First-principles data

At the the RPA on a reaction (on r²SCAN's orbitals) level, TaSiAs (space group P4/nmm, tetragonal) (reaction: uptake_O2) shows an energy given off on taking up O2 by the RPA of 8.82 eV per molecule.